HSE06 gives CsInSe2Zn (Cmme, #67) (remark: doubtful: it includes the strain energy of another functional's geometry) a ΔEf of -0.75 eV per atom.